## a shorted capacitor of polar (Pca21) Hf0.5Zr0.5O2 (001) between Mo(110) electrodes, 8 cation planes thick, ordered alloy, bcc Mo strained to fit the film, abrupt single-domain model, polarization counted from cubic fluorite, with 1/6 O added for each outermost cation at its top interface, polarized toward the top interface, at the interface that the polarization points toward
r2SCAN+rVV10 results
remark: not checked against measurements
N_contacts/A for Hf(film)–Mo(electrode): 15.1 per nm²
shortest Hf(film)–Mo(electrode) distance: 2.89 Å
average Hf(film)–Mo(electrode) bond length: 3.36 Å

## polar o-phase (Pca21) Hf0.5Zr0.5O2 (001) layer between two grounded Si-terminated MoSi2 (001) contacts, 8 cation planes thick, ordered alloy, tetragonal MoSi2 strained to fit the film, abrupt single-domain model, polarization counted from cubic fluorite, at the interface that the polarization points toward
r2SCAN+rVV10 results
remark: not checked against measurements; the film reconstructed here
N_contacts/A for Hf(film)–Mo(electrode): 3.8 per nm²
shortest Hf(film)–Mo(electrode) distance: 3.74 Å
average Hf(film)–Mo(electrode) bond length: 3.83 Å

## short-circuited MoN(0001)/Pca2_1-Hf0.5Zr0.5O2(001)/MoN(0001) heterostructure with each electrode terminated by its N plane, 8 cation planes thick, ordered alloy, NiAs-type MoN strained to fit the film, abrupt single-domain model, polarization counted from cubic fluorite, at the interface that the polarization points away from
r2SCAN+rVV10 results
remark: not checked against measurements; the electrode is strained by up to 8.1%; an electrode reconstructed; the film reconstructed here
N_contacts/A for Hf(film)–Mo(electrode): 7.6 per nm²
shortest Hf(film)–Mo(electrode) distance: 3.80 Å
average Hf(film)–Mo(electrode) bond length: 3.83 Å